Computed values

1. rhombohedral indium gallium zinc oxide (#160), Pb substituting for Ga (Pb_Ga), ordered cell, defect charge +1: HSE06 (remark: its small supercell probably lowers the symmetry) Pb–O distance to the 4 nearest O neighbors 2.07 Å, spring constant along the Pb–O axis for each of the 4 nearest O atoms 12.5 eV/Å², interatomic distance r(Pb–O) to the 5th closest O atom 2.08 Å, k_stretch(Pb–O) for the 5th nearest O 12.0 eV/Å²